* monoclinic AgZnGaSe$_{3}$ (Cm, No. 8): HSE06 (remark: without LO-TO splitting) top optical phonon 269 cm⁻¹
* trigonal HfVInC (P$\bar{3}$m1, No. 164): PBEsol (remark: without LO-TO splitting) top optical phonon 656 cm⁻¹